Simulation summary

DFT (r2SCAN) run on scandium aluminum oxide Sc3AlO (space group Pmmm) finished: ΔEf = -1.49 eV per atom
DFT (PBEsol) run on awaruite (FeNi3), -1% uniaxial strain along [110] finished: lowest zone-center optical phonon frequency (negative if imaginary) = 208.8 1/cm
DFT (PBEsol) run on titanium copper germanide TiCu2Ge (space group P4/mmm) finished: electronic density of states near the Fermi level (within about 0.2 eV) = 0.625 states/eV per atom, average Fermi velocity = 3.471 10⁵ m/s, shear modulus (VRH average) = 64.31 GPa, aggregate Young's modulus Y (VRH) = 168.6 GPa, C11 = 213.8 GPa, C12 = 139.0 GPa
DFT (PBEsol) run on zinc indium titanium oxide ZnIn2TiO6 (space group R3) (remark: without LO-TO splitting) finished: maximum zone-center phonon frequency (no LO-TO splitting) = 663 1/cm